First-principles data

HfTiGe (P4/nmm) by r²SCAN -> unit cell dimension a 3.797 angstrom, c-axis length 7.346 angstrom
MnPd$_{12}$Au$_{3}$ (P4/mmm), neutral Au vacancy (VAu) (site 2 of 2), vs. pure elements, 32 atoms/cell by OFR2 (remark: doubtful: it includes the strain energy of another functional's geometry) -> defect formation energy 1.68 eV
Cd$_{4}$HgSeTe$_{4}$ (Cm) by HSE06 -> formation enthalpy -0.56 eV/atom
TaSn$_{2}$ (100) (Fddd), slab thickness = 5.6 Å by PBEsol -> DOS within ~0.2 eV of E$_{F}$ 0.694 states/eV per atom